Computed values

Formula	Method	Remark	Result
Ho(0001) (P63/mmc) on a SrSe(100) (Fm-3m) substrate	r2SCAN+rVV10	this method failed a lab check: work of separation	interfacial work of separation 0.869 J/m²
AlSb(110) (F-43m) on a SrCuAs(10-10) (P63/mmc) substrate	r2SCAN+rVV10	-	interfacial work of separation 0.700 J/m²; shortest nearest-neighbour distance across the interface 2.29 Å; interface dipole Δ 0.491 eV